α-cristobalite SiO2(101) with 4.9 single silanols per nm², band of the bend of OH bonded to Si (the higher in wavenumber of 2 such; 2 modes per cell) at the reacting site after the step O-SiMe3* + Sn(NMe2)4 → O-Sn(NMe2)3* + SiMe3(NMe2) (earlier: SiMe3(NMe2) binds at O-H and loses NMe2 as HNMe2), 1.6 nm² cell
functional: r2SCAN+rVV10
remark: such values missed their lab check in r2SCAN+rVV10; the product may have lower forms
harmonic wavenumber (intensity-weighted mean): 1026 cm-1
harmonic wavenumber with D in place of H: 780 cm-1